First-principles data

With r2SCAN+rVV10, we obtain for YSi2(10-10) [P6/mmm] on top of TaB(010) [Cmcm] a work per unit area to separate the interface into two free surfaces of 4.18 J/m², a d_min (film–substrate) of 2.15 Å and a work function difference (film minus the substrate) of 0.21 eV.
Calculations on PbZrO3(001) [Pbam] deposited on LaOF(100) [P4/nmm] with r2SCAN+rVV10 with HSE06 band edges yield a valence-band edge of the film above that of the substrate of 1.20 eV and a conduction-band edge of the film above that of the substrate of -1.66 eV.
Calculations on R-3m PtCoO2(0001) on P21/c Ba2TiO4(001) with r2SCAN+rVV10 with HSE06 band edges (remark: this method failed a lab check: a barrier's change between two metals on one substrate) yield an n-type SBH of 3.52 eV and a p-type SBH of 2.25 eV.
With r2SCAN+rVV10, we obtain for P4/nmm BaZrN2(001) on P4/nmm LaCuOSe(102) a work per unit area to separate the interface into two free surfaces of 1.06 J/m², a d_min (film–substrate) of 1.90 Å and an interface dipole of -2.03 eV.
Calculations on MgPSe3(0001) [R-3] on top of SnSe2(0001) [P-3m1] with r2SCAN+rVV10 yield a work per unit area to separate the interface into two free surfaces of 0.26 J/m², a d_min (film–substrate) of 3.84 Å and an interface dipole of -0.07 eV.
Calculations on Rh-doped hcp-Co at 600 K with r2SCAN meta-GGA yield a free energy change per solute atom on segregation from the bulk to grain boundaries of -0.155 eV, an E_seg,min of -0.246 eV and a volume change per solute atom of 4.287 Å3.
With r2SCAN meta-GGA, we obtain for largely disordered LuNb deposited on a-HfO2, with 2 interfacial O atoms per nm² (remark: a learned potential made the glass) a vacuum work function of the separated metal slab of 3.399 eV and an unrelaxed work of separation of 4.233 J/m².
With r2SCAN meta-GGA, we obtain for bismuth replacing germanium or silicon at the interface of NiSi0.5Ge0.5(010) on Si0.5Ge0.5(001) (1.62×10¹⁴ per cm²) (remark: an idealized interface; this method failed its lab check) a change in electron barrier height upon doping of -0.16 eV.